- AgAsO3 (C2/c), +5.4% shear strain between [100] and [010]: r2SCAN (remark: doubtful: it includes the strain energy of another functional's geometry) strain energy Es 0.770 meV atom⁻¹
- hcp lanthanum, (0001) biaxial strain, ε∥ = +1.6%, ε⊥ = 0: PET-OMat-S (machine-learned potential) strain energy Es 2.696 meV atom⁻¹, mean in-plane stress (negative in compression) 0.700 GPa
- ordered Hf0.5Zr0.5O2 (I4_1/a, no. 88), [001] axis strained uniaxially by +1.2%: PBEsol strain energy Es 1.285 meV atom⁻¹, stress along the uniaxial loading direction (positive for tension) 3.492 GPa
- GeSi2N4 (Pm, no. 6), [010] axis strained uniaxially by +0.5%: PBE strain energy Es 0.355 meV atom⁻¹, stress along the uniaxial loading direction (positive for tension) 2.166 GPa